First-principles data

When a neutral C vacancy (site 3 of 3) in Ta2W3C5 [Amm2] (30-atom cell, from the pure elements) is calculated with DFT (r2SCAN), the formation energy is 1.57 eV.
When Cd3SSeTe [Cc] is calculated with DFT (PBEsol), the calculated VBM–CBM gap is 0.63 eV.
We ran DFT (r2SCAN) on a (110)-oriented B2 DyAl surface (5.0-Å-thick slab) and found that its net spin moment is 2.51 μB per atom.
When the point defect La_{Th} in Th2Al2C3 [Pnnm] (substitution level 1/8) is calculated with hybrid DFT (HSE06), the electronic DOS in a window of about ±0.4 eV centered on the Fermi energy is 0.145 states/eV per atom.
We ran hybrid DFT (HSE06) on a (11-20)-oriented NiAuIn2 surface [P-3m1] (4.2-Å-thick slab) (remark: doubtful: it includes the strain energy of another functional's geometry) and found that its specific surface energy is 0.94 J/m2.
We ran DFT (PBEsol) on Ti3PN [Cmcm] and found that its bulk modulus B is 206 GPa.
We ran OFR2 on HfZrZn4 [F-43m] and found that its electronic DOS in a window of about ±0.4 eV centered on the Fermi energy is 0.955 states/eV per atom.
When WPt3Ni [C2/c] is calculated with DFT (r2SCAN), the calculated VBM–CBM gap is 0.00 eV.